DFT results

Si: silicon with 2 B, 1 F and 1 H added, and 1 Si removed, in charge state −1, structure d32295 / PBEsol / energy change from the start -1.33 eV
WS2: monolayer WS2 with 3 S removed, structure 701ef2 / PBEsol / energy change from the start 2.01 eV
Al2O3: α-Al2O3 with 2 C, 1 O and 1 Si added, and 3 Al removed, in charge state +1, structure 1e4a0c / PBEsol / energy change from the start -0.41 eV
ZrO2: monoclinic ZrO2 with 2 Al and 1 Cl added, and 2 Zr removed, in charge state −1, structure 8a3fea / r2SCAN / energy change from the start -0.73 eV
InAs: the InAs(110) surface with 1 O and 1 Si added, structure 98fe42 / PBEsol / energy change from the start -0.03 eV
HfO2: polar orthorhombic HfO2 with 2 Si added, and 2 Hf and 1 O removed, in charge state +2, structure 415781 / PBEsol / energy change from the start -0.16 eV
SiO2: α-quartz with 1 Al, 1 C and 3 H added, and 2 Si removed, in charge state −1, structure 3cdeae / PBEsol / energy change from the start -0.25 eV
GaN: GaN with 1 C, 1 Si and 2 H added, and 1 Ga removed, in charge state +2, structure fa6757 / r2SCAN / energy change from the start -0.20 eV
SiC: 4H-SiC with 2 Cl and 1 H added, in charge state +2, structure 56ae7e / PBEsol / energy change from the start -0.79 eV
BN: monolayer hexagonal BN with 1 O added, and 2 B and 1 N removed, structure a2e018 / PBEsol / energy change from the start -1.74 eV
Ge: germanium with 1 O, 2 P and 1 H added, and 2 Ge removed, in charge state +1, structure 46f521 / PBEsol / energy change from the start 0.61 eV
In2O3: In2O3 with 3 O removed, in charge state +2, structure 1e139e / PBEsol / energy change from the start -0.02 eV
InP: InP with 2 N added, and 2 In and 1 P removed, structure c0bc5c / PBEsol / energy change from the start 0.71 eV
MgO: MgO with 2 B and 1 N added, and 1 Mg and 1 O removed, in charge state +1, structure a4c6ec / r2SCAN / energy change from the start -0.53 eV
TiN: the TiN(001) surface with 2 O and 1 H added, and 1 N removed, structure 85b89c / PBEsol / energy change from the start 0.43 eV
GaAs: GaAs with 3 As added, in charge state −1, structure efc6e0 / PBEsol / energy change from the start -0.26 eV
MoSe2: monolayer MoSe2 with 1 Mo, 1 Ti and 1 H added, structure c1be81 / r2SCAN / energy change from the start -2.64 eV